First-principles data

Compound; System; Functional; Remark; N–O bond distance in the adsorbate [Å]
NiCp(NO) adsorbed on Al/Ni-terminated NiAl(110) precovered with 22.4 Ni per nm²; supercell area of 0.94 nm²; rev-vdW-DF2; "the surface itself rearranges; the layer rearranges into a higher form than its reference, and a lower one may exist; an adsorbed state may be short-lived"; 1.20